DFT results

HSEsol gives In substituting for Sn adjacent to Nb substituting for Sn (InSn–NbSn) in rutile tin(IV) oxide (lowest-energy structure taken separately for each charge) (remark: not checked against measurements) a relaxation volume in charge state +1 with the Fermi level at the valence band maximum of 2.7 Å3 and a relaxation volume in charge state +1 with the Fermi level at the conduction band minimum of 11.3 Å3.

HSE06 hybrid DFT gives La substituting for Zr adjacent to Y substituting for Zr (LaZr–YZr) in ordered Hf₀.₅Zr₀.₅O₂ [Pc] (alloy with ordered site occupancies, energetically preferred defect structure taken separately for each charge) (remark: not checked against measurements) a V_rel (q = 0) of 19.7 Å3, a slope of the defect formation energy versus biaxial strain in the (001) plane (tensile positive) for charge state 0 of -322 meV/% and a dE_f/dε (uniaxial stress ∥ [100], tensile ε > 0, q = 0) of -13 meV/%.